DFT results

[PBE] hafnium germanate (HfGeO4) (Cmmm, No. 65): energy of formation = -2.5 eV/atom
[PBE] SnGe5 (P3m1, No. 156): energy of formation = 0.0 eV/atom
[rVV10] Pd2BaPAs (P4mm, No. 99): energy of formation = -0.7 eV/atom
[r²SCAN] WC-type NbN (P-6m2) (remark: doubtful: it includes the strain energy of another functional's geometry): energy of formation = -1.4 eV/atom; vs measured: NbN (phase not stated): formation enthalpy = -59 kcal/mol (298 K)
[WC] Cd2PbS3 (Cmmm, No. 65): energy of formation = -0.3 eV/atom
[LDA] W4S5Se3 (Pm, No. 6), ordered Pm structure with 35% unlike-atom pairs (remark: doubtful: it includes the strain energy of another functional's geometry): energy of formation = -0.9 eV/atom
[PBEsol] InMgP2C2 (Pmm2, No. 25): energy of formation = 0.3 eV/atom
[PBE] Sb2GaP2As (P3m1) (remark: doubtful: it relaxed to a cell whose proportions differ from the given one's by over 8%): energy of formation = 0.1 eV/atom
[SevenNet-0 (machine-learned potential)] Ni4PtCo4Fe3 (Pmm2, No. 25): energy of formation = 0.0 eV/atom
[MACE-MPA-0 (machine-learned potential)] Al2GaIn4P7 (R3m, No. 160): energy of formation = -0.3 eV/atom
[r2SCAN+rVV10] CuIrV2Sc2 (P4/mmm, No. 123) (remark: doubtful: it includes the strain energy of another functional's geometry): energy of formation = -0.2 eV/atom
[LDA] ZnPtHf4 (C2/m, No. 12): energy of formation = -0.5 eV/atom
[SevenNet-l3i5 (machine-learned potential)] InRuLa2O6 (Fm-3m, No. 225): energy of formation = -2.1 eV/atom
[MACE-MPA-0 (machine-learned potential)] MgCdCl4 (I-4, No. 82) (remark: doubtful: it relaxed to a cell whose proportions differ from the given one's by over 8%): energy of formation = -1.6 eV/atom
[optB88-vdW] germanium monosulfide (GeS) (F-43m, No. 216) (remark: doubtful: it includes the strain energy of another functional's geometry): energy of formation = -0.1 eV/atom; vs measured: GeS (Pnma): formation enthalpy = -69 kJ/mol (298 K)
[PBEsol] NbZrCaPbO6 (F-43m, No. 216) (remark: doubtful: it includes the strain energy of another functional's geometry): energy of formation = -2.7 eV/atom
[PBEsol] AlIn5P4As2 (Cm, No. 8): energy of formation = -0.2 eV/atom
[PET-OMat-S (machine-learned potential)] PbHfS3 (Pnma): energy of formation = -1.2 eV/atom
[PBEsol] SnCo3PtS2 (R-3m, No. 166): energy of formation = -0.1 eV/atom
[PET-OMat-S (machine-learned potential)] BiLiCs2Br6 (P4/mmm, No. 123): energy of formation = -1.4 eV/atom
[PBE] Ni4Ca3As4 (I-43m, No. 217): energy of formation = -0.7 eV/atom
[PW91] PbZrBa2O6 (P4/mmm, No. 123) (remark: doubtful: it includes the strain energy of another functional's geometry): energy of formation = -2.7 eV/atom
[revPBE] W2BSi (P-6m2, No. 187): energy of formation = 0.0 eV/atom
[MACE-MPA-0 (machine-learned potential)] PtGe4 (P4/nbm, No. 125): energy of formation = -0.1 eV/atom
[PBEsol] BaPbRu2O6 (P4/mmm) (remark: doubtful: it includes the strain energy of another functional's geometry): energy of formation = -1.4 eV/atom
[LDA] HgCd2MgSe4 (Cm, No. 8) (remark: doubtful: it includes the strain energy of another functional's geometry): energy of formation = -0.6 eV/atom
[SevenNet-0+D3(BJ) (machine-learned potential)] AlGaSc2O6 (R3, No. 146): energy of formation = -3.1 eV/atom
[r²SCAN] 10H-ZnS (P63mc), started as P63mc: energy of formation = -1.0 eV/atom; vs measured: ZnS (sphalerite, F-43m): formation enthalpy = -1.051 eV/atom (298 K)
[PBEsol] Pd5CoSi2Ge (Pm): energy of formation = -0.6 eV/atom
[r²SCAN] Al3PtRu4Ti2 (R3m, No. 160): energy of formation = -1.0 eV/atom
[PBE] YCo3AlSi (P63/mmc): energy of formation = -0.5 eV/atom
[LDA] Al2NP (P-6m2): energy of formation = -0.1 eV/atom